First-principles data

crystal, space group, case, measured, method, remark, work function Φ [eV]
PdSr₂Zn, "R3m, #160", "(11-20) slab, film thickness 4.4 Å", -, r2SCAN+SOC, -, 2.62
Ni₆Se₂Sn, "I4mm, #107", "(100) slab, film thickness 3.6 Å", -, HSE06 hybrid DFT, -, 4.61
Mn₄MoV₅, "P4/mmm, #123", "(101) slab, film thickness 11.3 Å", -, AM05, -, 3.51
Mg5In, Amm2, "(100) surface, 8.1 Å film", -, DFT (PBEsol), -, 3.52
Al₂La₂Pd, "C2/m, #12", "(110) slab, film thickness 8.4 Å", -, HISS, -, 3.29
Y3PdZn2, P4/mmm, "(110) surface, 9.9 Å film", -, r2SCAN+SOC, -, 3.34
CrB-type BNb, -, "(100) slab, film thickness 9.8 Å", BNb (Cmcm): work function = 3.61 eV (298 K), SCAN+rVV10, -, 4.09
USb, Fm-3m, "(001) surface, 18.3 Å film", -, PBEsol+SOC, -, 4.10
AuSi₂SrZn, "I-4m2, #119", "(100) slab, film thickness 4.3 Å", -, N12, -, 3.22
RuTa₆W₅, "Immm, #71", "(001) slab, film thickness 20.3 Å", -, AM05, -, 4.45
AgInZr₂, "P4/mmm, #123", "(110) slab, film thickness 6.6 Å", -, r2SCAN meta-GGA, -, 3.89
TaCo6Ge6, P6/mmm, "(10-11) surface, 3.7 Å film", -, HSE06 hybrid DFT, -, 4.78
RuV₃, "Cmcm, #63", "(001) slab, film thickness 10.4 Å", -, HSE06 hybrid DFT, -, 4.66
Al₄AuBa₂Pt, "Amm2, #38", "(010) slab, film thickness 4.3 Å", -, r2SCAN meta-GGA, -, 1.98
Bi₄SY₅, "I4/m, #87", "(110) slab, film thickness 20.4 Å", -, r2SCAN+SOC, -, 3.73
Rh₈Sn, "I4/mmm, #139", "(100) slab, film thickness 8.1 Å", -, r2SCAN+SOC, -, 4.31
Bi₂HgSn, -, "(11-20)-cut slab, ~9 Å thick ({110} of the parent cubic lattice), outermost Hg replaced by Cd", -, HSE06 hybrid DFT, -, 4.32
O₄PdRu, "Cmmm, #65", "(010) slab, film thickness 9.5 Å", -, r2SCAN meta-GGA, -, 6.55
HfS₂Te₂V, "P2/m, #10", "2D form, 1L", -, HSEsol, doubtful: this k-mesh is coarse for a metal, 5.62
La3Sb, Pm-3m, "(111) surface, 8.5 Å film", -, DFT (PBEsol), -, 2.94
BiPd₈Pt₂, "C2/m, #12", "(100) slab, film thickness 6.9 Å", -, HSE06 hybrid DFT, -, 5.21
Co3Si, Cmcm, "(001) surface, 5.5 Å film", -, DFT (PBEsol), -, 4.95
Y4SiSe3, I4/mmm, "(100) surface, 5.7 Å film", -, SG4, -, 3.04
ordered HfSe₁.₂Te₀.₈, -, "Sb atom occupying a Te lattice site (site 3 of 4) in a sheet, 1 of 8 replaced", -, r2SCAN meta-GGA, doubtful, 5.42
Mn2ZnC, R3m, "(11-20) surface, 4.2 Å film", -, DFT (PBEsol), -, 4.28
SiTe, -, "Ga substituting for Si in a sheet, 1 in 18", -, r2SCAN meta-GGA, doubtful, 4.54
CaGa₂Ru, "R-3m, #166", "(11-20) slab, film thickness 10.5 Å", -, WC, -, 3.93
Al₂FeMn, "I-4m2, #119", "(100) slab, film thickness 3.6 Å", -, HSE06 hybrid DFT, doubtful, 3.84
CuGe₂Pt₃Sc₃, "P-62m, #189", "(10-10) slab, film thickness 5.7 Å", -, DFT (PBEsol), -, 3.89
AgAuBaMg₂, "I4mm, #107", "(100) slab, film thickness 4.5 Å", -, DFT-LDA, -, 2.40
L12 InPt₃, "Pm-3m, #221", "(111) slab, film thickness 4.6 Å", -, DFT (PBEsol), -, 5.05
hexagonal PdTe, -, "(11-20) slab, film thickness 10.4 Å", -, HSE12s, -, 4.81